First-principles data

With HSE06, we obtain for a Ge-for-Zr substitution adjacent to a native O interstitial in m-ZrO2 (charge +1, spin 1/2, about C1 symmetry, nucleus: O with 1 O at 1.32 Å and 2 Zr at 2.21 to 2.84 Å, part of the defect and with the most spin) (remark: the sign means little, as η is near 1) a ¹⁷O quadrupolar coupling constant CQ of -14.4 MHz and an EFG asymmetry (Vxx − Vyy)/Vzz of 0.97.